First-principles data

r2SCAN run on sigma-9 (114)[1-10] symmetric tilt grain boundary in bcc Mo containing Fe, on a Mo site at a distance of 1.5 Å from the grain boundary plane, 1 solute atom per 0.84 nm² of boundary (remark: this method missed its lab check) finished: energy of the segregated solute minus that of the solute on a substitutional site in bulk Mo = -0.30 eV